[r2SCAN+rVV10] hydrogenated amorphous silicon carbide (SiC:H) with 42% H (modelled as Si40C44H60), reaction Si-H + CH3OH → Si-OCH3 + H2 of one molecule with one Si-H bond, at one 1.49 Å bond picked as typical, with the attacked Si bonded to 1 H and 3 C, and the leaving H to 1 Si (remark: not checked against measurements; the glass is a bond-switching model): reactant complex energy with respect to the isolated molecule and the empty glass = 0.56 eV
[PBE0-D3(BJ) on r2SCAN+rVV10 geometries] H-containing amorphous SiOCN (11 at.% H, simulated as Si₄₀O₄₀N₁₈C₁₀H₁₄), reaction Si-N + CH3OH → Si-OCH3 + H-N of one molecule with one Si-N bond, attack on Si bonded to 1 O and 3 N, at one 1.72 Å bond chosen for a low-energy TS, the leaving N linked to 1 H and 2 Si with angles of 116° and 116° to that bond (remark: not checked against measurements; the glass is a bond-switching model): reactant complex energy with respect to the isolated molecule and the empty glass = -0.99 eV
[rev-vdW-DF2 on r2SCAN+rVV10 geometries] GeSe₂ in non-crystalline form, reaction Ge-Se + HF → Ge-F + H-Se of one molecule with one Ge-Se bond, one site picked for a low-lying product, d(Ge–Se) = 2.4 Å, ∠Ge–Se–Ge = 79°, attacked Ge bound to 4 Se, leaving Se to 2 Ge (remark: not checked against measurements; a learned potential made the glass): reactant complex energy with respect to the isolated molecule and the empty glass = -0.34 eV
[rev-vdW-DF2 on r2SCAN+rVV10 geometries] H-containing amorphous SiBCN (8 at.% H, simulated as Si₂₈B₂₄N₅₄C₈H₁₀), reaction B-N + HBr → B-Br + H-N of one molecule with one B-N bond, one typical site, d(B–N) = 1.43 Å, attacked B bound to 2 N + 1 C, leaving N to 2 B + 1 Si, ∠(attacked–leaving–neighbor) = 107°, 120° (remark: not checked against measurements; the glass is a bond-switching model; this glass's gap and easiest reactions may be those of defects): reactant complex energy with respect to the isolated molecule and the empty glass = -0.77 eV
[r2SCAN on r2SCAN+rVV10 geometries] HfSiO₄ in non-crystalline form, reaction Si-O + H2S → Si-SH + H-O of one molecule with one Si-O bond, selected Si–O bond, r = 1.61 Å, low TS and product energy, Si (attacked) bound to 4 O, O (leaving) bound to 1 Si and 1 Hf at 137° to the bond (remark: not checked against measurements; a learned potential made the glass; other bonds change too; the search is unsure in glasses with a metal): reactant complex energy with respect to the isolated molecule and the empty glass = -0.09 eV
[r2SCAN on r2SCAN+rVV10 geometries] GeSe in non-crystalline form, reaction Ge-Ge + HCl → Ge-Cl + H-Ge of one molecule with one Ge-Ge bond, cleaving one typical 2.47 Å bond, attacked Ge center with 2 Se and 2 Ge ligands, leaving Ge with 2 Se and 2 Ge, angles to the bond at the leaving atom 91°, 102° and 151° (remark: not checked against measurements; a learned potential made the glass): reactant complex energy with respect to the isolated molecule and the empty glass = -0.09 eV
[r2SCAN+rVV10] InGaZnO₄ in non-crystalline form, reaction Zn-O + H2 → Zn-H + H-O of one molecule with one Zn-O bond, attack at Zn in 5-fold O coordination, breaking a typical 2.05 Å bond to O, which has 2 In and 2 Zn nearest neighbors and bond angles of 94°, 101° and 118° with that bond (remark: not checked against measurements; a learned potential made the glass; the search is unsure in glasses with a metal): reactant complex energy with respect to the isolated molecule and the empty glass = 1.21 eV
[rev-vdW-DF2 on r2SCAN+rVV10 geometries] Na₂Si₂O₅ in non-crystalline form, reaction Si-O + HF → Si-F + H-O of one molecule with one Si-O bond, one typical bond, r = 1.67 Å, θ(Si–O–Si) = 128°, nearest neighbors of attacked Si: 4 O, of leaving O: 2 Si (remark: not checked against measurements; a learned potential made the glass; other bonds change too; the search is unsure in glasses with a metal): reactant complex energy with respect to the isolated molecule and the empty glass = -0.94 eV
[r2SCAN+rVV10] porous OSG low-k dielectric (SiCOH) with Si:CH3 = 3:2 (represented by Si₂₇C₁₈O₄₅H₅₄), reaction Si-O + H2S → Si-SH + H-O of one molecule with one Si-O bond, at one 1.63 Å bond selected for a low product energy, attacked Si coordinated by 3 O and 1 C, leaving O by 2 Si, Si–O–Si angle 151° (remark: not checked against measurements; the glass is a bond-switching model): reactant complex energy with respect to the isolated molecule and the empty glass = -0.40 eV
[r2SCAN+rVV10] GeS₂ in non-crystalline form, reaction S-S + HCl → S-Cl + H-S of one molecule with one S-S bond, at a representative 2.06 Å bond whose attacked S binds 1 S and 1 Ge and whose leaving S binds 1 S and 1 Ge at 94° to the bond (remark: not checked against measurements; a learned potential made the glass): reactant complex energy with respect to the isolated molecule and the empty glass = -0.33 eV
[PBE0-D3(BJ) on r2SCAN+rVV10 geometries] Si₃₀B₈O₇₂ model of borosilicate glass with four B for every 15 Si, reaction B-O + H2 → B-H + H-O of one molecule with one B-O bond, one representative 1.36 Å B–O bond in a 125° B–O–Si linkage, with 3 O ligands on the attacked B and 1 B and 1 Si on the leaving O (remark: not checked against measurements; the glass is a bond-switching model): reactant complex energy with respect to the isolated molecule and the empty glass = -0.14 eV
[PBE0-D3(BJ) on r2SCAN+rVV10 geometries] methyl-terminated OSG (SiCOH) with Me/Si ≈ 0.33 (Si₃₀C₁₀O₅₅H₃₀ cell), reaction Si-O + H2S → Si-SH + H-O of one molecule with one Si-O bond, one typical bond, r = 1.62 Å, θ(Si–O–Si) = 136°, nearest neighbors of attacked Si: 4 O, of leaving O: 2 Si (remark: not checked against measurements; the glass is a bond-switching model): reactant complex energy with respect to the isolated molecule and the empty glass = -0.46 eV
[PBE0-D3(BJ) on r2SCAN+rVV10 geometries] Si₄O₅N₂ in non-crystalline form, reaction Si-N + H2 → Si-H + H-N of one molecule with one Si-N bond, 1.84 Å bond (chosen for low TS and low product), Si attacked with 3 O and 1 N neighbours, leaving N with 3 Si neighbours at 110° and 142° to the bond (remark: not checked against measurements; a learned potential made the glass): reactant complex energy with respect to the isolated molecule and the empty glass = 0.26 eV
[PBE0-D3(BJ) on r2SCAN+rVV10 geometries] amorphous Si:H at 10 at.% H concentration (cell composition H₁₂Si₁₀₈), reaction Si-H + HCl → Si-Cl + H2 of one molecule with one Si-H bond, single Si–H bond (1.49 Å) chosen for a low TS energy, attacked Si with neighbours H at 1.49, Si at 2.40, Si at 2.44, Si at 2.47 Å, leaving H with 1 Si neighbours (remark: not checked against measurements; a learned potential made the glass; some cells of the glass have a lower form): reactant complex energy with respect to the isolated molecule and the empty glass = -0.46 eV
[PBE0-D3(BJ) on r2SCAN+rVV10 geometries] silicon-rich hydrogenated amorphous silicon nitride (SiN:H) with 13% H (modelled as Si52N56H16), reaction Si-H + HBr → Si-Br + H2 of one molecule with one Si-H bond, at one 1.48 Å bond picked as typical, with the attacked Si bonded to 1 H, 2 N and 1 Si, and the leaving H to 1 Si (remark: not checked against measurements; the glass is a bond-switching model; other bonds change too; the molecule is no longer intact at the start): reactant complex energy with respect to the isolated molecule and the empty glass = -0.39 eV
[PBE0-D3(BJ) on r2SCAN+rVV10 geometries] amorphous As2Se3, reaction As-As + H2 → As-H + H-As of one molecule with one As-As bond, at one 2.54 Å bond picked for a low transition state, with the attacked As bonded to 2 Se and 1 As, and the leaving As to 2 Se and 1 As at angles of 84° and 99° to the bond (remark: not checked against measurements; a learned potential made the glass): reactant complex energy with respect to the isolated molecule and the empty glass = -0.09 eV
[rev-vdW-DF2 on r2SCAN+rVV10 geometries] borophosphosilicate glass with three B and two P to 14 Si (modelled as Si28B6P4O75), reaction B-O + H2S → B-SH + H-O of one molecule with one B-O bond, at one 1.37 Å bond picked for a low transition state, with the attacked B bonded to 3 O, and the leaving O to 1 B and 1 Si at an angle of 118° to the bond (remark: not checked against measurements; the glass is a bond-switching model): reactant complex energy with respect to the isolated molecule and the empty glass = -0.46 eV
[rev-vdW-DF2 on r2SCAN+rVV10 geometries] amorphous ZrSiO4, reaction Si-O + NH3 → Si-NH2 + H-O of one molecule with one Si-O bond, at one 1.68 Å bond picked for a low product, with the attacked Si bonded to 4 O, and the leaving O to 1 Si and 2 Zr at angles of 101° and 129° to the bond (remark: not checked against measurements; a learned potential made the glass; other bonds change too; the search is unsure in glasses with a metal): reactant complex energy with respect to the isolated molecule and the empty glass = -1.06 eV
[rev-vdW-DF2 on r2SCAN+rVV10 geometries] densified form of amorphous SiO₂, reaction Si-O + HCl → Si-Cl + H-O of one molecule with one Si-O bond, for cleavage of one 1.65 Å bond selected for a low transition-state energy, where the attacked Si has 4 O neighbors and the departing O has 2 Si neighbors, with an Si–O–Si angle of 116° (remark: not checked against measurements; the glass is a bond-switching model): reactant complex energy with respect to the isolated molecule and the empty glass = -0.34 eV